Simulation summary

- Al$_{2}$TeS, nanosheet: r2SCAN meta-GGA effective mass of electrons 0.46 m0
- TiSi$_{3}$C$_{4}$ [P3m1], V$_{C}^{×}$ (site 3 of 4), 32-atom cell: DFT (PBEsol) (remark: doubtful) net spin magnetisation per cell 0.327 μB, largest on-site spin moment 0.056 μB
- Pt3SSe4Te [Cm], iodine dopant on a selenium site (site 1 of 4), 1 out of 12: r2SCAN+rVV10 average DOS within approximately ±0.4 eV of the Fermi level 0.279 states/eV per atom
- WTi5C6 [P-1], B substituting for C (next to 4 Ti and 2 W), 1 in 18: DFT-LDA lattice parameter a 3.023 Å, b 6.053 Å, length of lattice vector c 6.747 Å, ⟨d$_{NN}$⟩ (dopant site, 6-fold coordination) 2.172 Å, lattice volume change on a per-atom basis 0.541 %